Calculated properties

Formula; Case; Theory; Remark; Vertical level above valence band of GaN (charge 0 to +1) [eV]; Relaxation energy after the vertical transition (charge 0 to +1) [eV]; Mass-weighted displacement ΔQ between the charge states (+1/0) [amu^½ Å]
near-interface H interstitial at Al2O3 on GaN(0001); 2.5 Å from interface 1 on the GaN side, Ga-polar GaN(0001)/Al2O3, bound to 1 N in the +1 charge state and 2 Ga in the -1 state; HSE06; "one site in one model; one charge is only metastable; its depth differs with its charge; this method missed its lab check; includes rebonding"; -0.29; 4.62; 9.8